| formula | symmetry | functional | result |
|---|---|---|---|
| Y<sub>3</sub>LiSiS<sub>7</sub> | P6<sub>3</sub>, no. 173 | r2SCAN | number of electrons in occupied 4d states per Y atom 1.7; number of electrons in occupied 3p states per Si atom 2.2; number of electrons in occupied 3p states per S atom 4.8; normalized first moment of the occupied S 3p projected density of states about the VBM -2.14 eV |
| BaP2O6 | P21/c | r2SCAN | density-of-states mass of conduction electrons 0.50 m_e; effective density of states for electrons at T = 300 K 9e+18 per cm³; energy separation to the next conduction band 1.13 eV; hole effective mass m<sub>p</sub>* 12 m_e; effective hole mass for density of states calculations 11 m_e; VB effective density of states at 300 K 8.7e+20 per cm³ |
| RuSr<sub>4</sub>O<sub>6</sub> | R-3c, no. 167 | r2SCAN | principal EFG component V<sub>zz</sub> at the Ru site -19.7 ×10²¹ V/m²; η<sub>Q</sub>(Ru) 0.00; Ru NQCC (absolute value) 219 MHz; max. NQR freq. (Ru) 65.8 MHz; principal EFG component V<sub>zz</sub> at the O site 6.83 ×10²¹ V/m²; η<sub>Q</sub>(O) 0.53 |
| In<sub>8</sub>Ag<sub>3</sub>Sr<sub>3</sub> | Immm, no. 71 | r2SCAN | σ<sub>abs</sub>/V for a small spherical nanoparticle in water at λ = 400–700 nm 13 μm²/μm³; σ<sub>abs</sub>/V for a small spherical nanoparticle in water at λ = 700–1350 nm 4.1 μm²/μm³ |
| Ruddlesden-Popper Zn<sub>2</sub>K<sub>3</sub>F<sub>7</sub> | - | HSE06 | theoretical smallest direct band-gap energy E<sub>g</sub>,dir 7.99 eV; theoretical E<sub>g</sub>^SOC 6.62 eV |
| NiY<sub>2</sub>Si<sub>2</sub> | C2/m, no. 12 | r2SCAN | single-crystal elastic constant C11 176 GPa; single-crystal elastic constant C12 66.8 GPa; single-crystal elastic constant C13 49.4 GPa; single-crystal elastic constant C22 204 GPa; single-crystal elastic constant C23 64.1 GPa; single-crystal elastic constant C33 195 GPa |
| RuMgSi | P4/nmm, no. 129 | r2SCAN | L* (CIELAB colour) 77; color coordinate a* -2; CIELAB b* 7; CIE 1976 a,b chroma 7 |
| Re<sub>3</sub>Tl<sub>2</sub>S<sub>6</sub> | C2/c, no. 15 | r²SCAN + spin-orbit coupling | valence-band spin splitting 0.00 meV; VB spin-splitting coefficient α 0.00 eV Å; SOC-induced conduction-band spin splitting 0.00 meV; conduction-band spin-splitting coefficient α 0.00 eV Å |
| BiScSbO6 | P-31c | r2SCAN | plasma frequency 2.01 eV; root-mean-square Fermi velocity 2.64 ×10⁵ m/s; figure of merit ρ<sub>0λ</sub> 35.1 ×10⁻¹⁶ Ω m²; minimum plasma frequency 1.75 eV; maximum plasma energy ħω_p 2.46 eV; ρλ product along the best axis 25.6 ×10⁻¹⁶ Ω m² |
| BiVO4 | Pnna | r2SCAN | average net Bader charge per Bi atom 2.02 e; average net Bader charge per V atom 2.32 e; average net Bader charge per O atom -1.08 e |
| HgAgGd<sub>2</sub> | Fm-3m, no. 225 | r2SCAN | average net Bader charge per Gd atom 1.42 e; average net Bader charge per Ag atom -1.29 e; average net Bader charge per Hg atom -1.56 e |
| Na2Pb2Ge2O7 | P-3 | r²SCAN + spin-orbit coupling | valence-band spin splitting 0.00 meV; VB spin-splitting coefficient α 0.00 eV Å; SOC-induced conduction-band spin splitting 0.00 meV; conduction-band spin-splitting coefficient α 0.00 eV Å |
| CoCaSrF<sub>7</sub> | Pnma, no. 62 | r²SCAN+U | average net Bader charge per Sr atom 1.75 e; average net Bader charge per Ca atom 1.70 e; average net Bader charge per Co atom 2.01 e; average net Bader charge per F atom -0.78 e |
| GaPt<sub>2</sub>YGe | P4/nmm, no. 129 | r2SCAN | principal EFG component V<sub>zz</sub> at the Ge site -6.39 ×10²¹ V/m²; η<sub>Q</sub>(Ge) 0.00; Ge NQCC (absolute value) 30.3 MHz; max. NQR freq. (Ge) 5.05 MHz |
| CsScP2S7 | C2 | r²SCAN+rVV10 | single-crystal elastic constant C46 -2.0 GPa |
| Ti3CoPt2 | P4/mmm | r2SCAN | minimum Ti–Co interatomic distance 2.56 Å; minimum Ti–Pt interatomic distance 2.73 Å |
| Pu<sub>2</sub>O<sub>2</sub>Cl<sub>5</sub> | Cmmm, no. 65 | r²SCAN+U | D(E<sub>F</sub>) 0.048 per eV per atom |
| Mg<sub>5</sub>Ca<sub>2</sub>P<sub>3</sub>N<sub>2</sub> | I4/mmm, no. 139 | r2SCAN | formation energy -1.00 eV atom⁻¹ |
| Hf<sub>2</sub>AgTeO<sub>8</sub> | Cmmm, no. 65 | r2SCAN | density-of-states mass of conduction electrons 5.5 m_e; effective density of states for electrons at T = 300 K 3.2e+20 per cm³; gap to the next-higher conduction band in the same spin channel 1.58 eV; hole effective mass m<sub>p</sub>* 1.3 m_e; effective hole mass for density of states calculations 4.4 m_e; VB effective density of states at 300 K 2.4e+20 per cm³ |
| SrRbBr<sub>3</sub> | R-3, no. 148 | HSE06 | theoretical band gap 5.76 eV |
| Fe<sub>2</sub>Ba<sub>3</sub>O<sub>6</sub> | I4/mmm, no. 139 | r²SCAN+U | splitting between the top valence band and the next same-spin band 0.00 eV |
| In<sub>2</sub>Zn<sub>15</sub>La<sub>2</sub> | R-3m, no. 166 | r2SCAN | L* (CIELAB colour) 87; color coordinate a* -2; CIELAB b* 0.00; CIE 1976 a,b chroma 2 |
| La2Pt2Te | I4/mmm | r²SCAN+rVV10 | real part of the dielectric function at 633 nm 2.9; ε<sub>2</sub> at 633 nm 15 |
| Ti<sub>2</sub>SbP | P6<sub>3</sub>/mmc, no. 194 | r2SCAN | single-crystal elastic constant C11 195 GPa; single-crystal elastic constant C12 72.7 GPa; single-crystal elastic constant C13 88.5 GPa; single-crystal elastic constant C33 202 GPa; single-crystal elastic constant C44 115 GPa |